hafnium zirconate [P2₁, #4], Ag-on-Zr substitution (Ag_Zr), ordered phase of the alloy; r²SCAN with HSE06 band edges (remark: less sure for a partly filled d or f shell; the host's gap may be too narrow); transition level ε(+1/0) measured from the VBM: 0.97 eV; transition level ε(+1/0) measured down from the CBM: 4.73 eV; transition level ε(0/-1) measured from the VBM: 1.32 eV; transition level ε(0/-1) measured down from the CBM: 4.39 eV; transition level ε(-1/-2) measured from the VBM: 1.98 eV; transition level ε(-1/-2) measured down from the CBM: 3.72 eV
4H-carborundum, vacancy–H complex (V_C–Hᵢ), cubic-like C lattice site (k), N↑ − N↓ = 1 at charge +2 and 0 at charge +1 (moments in μB), local-minimum but not lowest-energy structure at charge +2; DD-r²SCAN (remark: one charge is never the lowest (negative U)); transition level ε(+2/+1) measured from the VBM: 0.87 eV; transition level ε(+2/+1) measured down from the CBM: 2.63 eV
α-quartz silicon(IV) oxide, S–H complex (S_O–Hᵢ), total magnetic moment 1 μB for q = 0 and 0 μB for q = -1, metastable configuration at q = 0; HISS (remark: one charge is never the lowest (negative U); this method missed its lab check); transition level ε(0/-1) measured from the VBM: 4.87 eV; transition level ε(0/-1) measured down from the CBM: 4.10 eV
ceria (ceric oxide) [Fm3̄m, #225], P in an interstitial position (Pᵢ); hybrid DFT (HSE06) (remark: a lower state may be missing; r2SCAN misplaces the host's 4f levels; an unsure finite-size correction; the host's gap may be too narrow; this method missed its lab check); transition level ε(+5/+4) measured from the VBM: 2.61 eV; transition level ε(+5/+4) measured down from the CBM: 1.02 eV
zircon-type hafnium(IV) silicate, P–Si complex (P_Si–Si_Hf), minimum-energy configuration at every charge state; DD-r²SCAN (remark: not checked against measurements); transition level ε(+1/0) measured from the VBM: 5.89 eV; pressure derivative of the (+1/0) level position above the valence-band maximum: 67 meV/GPa; pressure coefficient of EC − ε(+1/0): -43 meV/GPa
MgZnSe2 [P-4m2], Al on Zn's site, an ordered alloy; DD-RSH-CAM + a hydrogenic model with r²SCAN's band mass (remark: this method missed its lab check); transition level ε(+1/0) measured from the VBM: 3.71 eV; transition level ε(+1/0) measured down from the CBM: 0.04 eV
tetragonal barium metatitanate, Na-on-Ti substitution (Na_Ti); r²SCAN with HSE06 band edges (remark: the perfect host is probably unstable at 0 K; the host's gap is unsure; the carriers probably lie mostly on the host's atoms); transition level ε(+1/-3) measured from the VBM: 0.51 eV; transition level ε(+1/-3) measured down from the CBM: 2.80 eV
Ga7AlAs8 [F-43m], Ta on Ga's site, an ordered alloy, on the 4a site with 4 As neighbours at a mean 2.46 Å; hybrid DFT (HSE06) (remark: spin-orbit coupling matters here, and is left out; less sure for a partly filled d or f shell; a charge may not be stable); transition level ε(+2/+1) measured from the VBM: 0.17 eV; transition level ε(+2/+1) measured down from the CBM: 1.31 eV